Q: What does TASK give for the (100) surface of KGdPdO3 in C2/m (18.8 Å film)?
A: The maximum local spin moment is 6.749 μB.

Task: estimate the hybrid DFT (HSE06) result for a (1 1 0)-oriented VTiO₄ surface in Pmc2₁ (d_slab = 10.4 Å).
Answer: maximum local spin moment 0.816 μB

Q: What does PBEsol+U give for M'-type gadolinium tantalate?
A: The maximum local spin moment is 6.848 μB.

Q: What does r²SCAN+rVV10 give for Ni₅O₈ in C2/m (remark: not the ground state)?
A: The maximum local spin moment is 1.560 μB.

Task: estimate the hybrid DFT (HSE06) result for a (101̄0) surface slab of AlMn₂O₆ (roughly 8 angstroms thick, using the ordered phase's crystallographic axes, outermost manganese atoms replaced by chromium) (remark: doubtful).
Answer: maximum local spin moment 2.688 μB

Task: estimate the r²SCAN+D3(BJ) result for tellurium substituting for bromine in BaH₅O₃Br in P4/nmm (substituted fraction x = 1/4) (remark: doubtful).
Answer: maximum local spin moment 0.729 μB

Task: estimate the GAM result for MoCrF₆ in R3̄.
Answer: maximum local spin moment 3.082 μB

Q: What does r²SCAN+SOC give for CrLaF₆ in Fm3̄m?
A: The maximum local spin moment is 2.837 μB and the largest absolute orbital contribution to an atom's magnetic moment is 0.029 μB.

Task: estimate the hybrid DFT (HSE06) result for a (1 0 0)-oriented CuUBa₂O₆ surface in I4/m (d_slab = 5.7 Å) (remark: doubtful: the result may have an error that comes from the set-up or the analysis).
Answer: maximum local spin moment 0.634 μB

Task: estimate the GAM result for Mn₃Nb₂Ti in P4/mmm (remark: doubtful).
Answer: maximum local spin moment 0.614 μB

Task: estimate the DFT (LDA) result for a (1 1 1)-oriented iron surface in Fm3̄m (d_slab = 5.9 Å) (remark: doubtful).
Answer: maximum local spin moment 0.001 μB

Q: What does hybrid DFT (HSE06) give for a neutral vacant bromine site in KHBr₂ in P6₃/mmc (32-atom supercell) (remark: doubtful: two programs disagree under PBEsol)?
A: The maximum local spin moment is 0.654 μB.